DFT results

We ran DFT-LDA on zirconium on the indium site (6-fold site) in In₃S₄ (I4₁/amd) (1 of 12 replaced) and found that its DOS within ~0.4 eV of EF is 0.386 states/eV per atom.

When Hf₄NbC₄ (I4/m) is calculated with optPBE-vdW, the DOS within ~0.4 eV of EF is 0.396 states/eV per atom.

When silver on the nickel site (site 3 of 3) in Ca₂IrNi₄Sb₃ (C222) (1 of 12 replaced) is calculated with GGA-PBEsol, the DOS within ~0.4 eV of EF is 0.776 states/eV per atom.

When Ti₂Sn₃Se₁₀ (C2/m) is calculated with rVV10, the DOS within ~0.4 eV of EF is 0.430 states/eV per atom.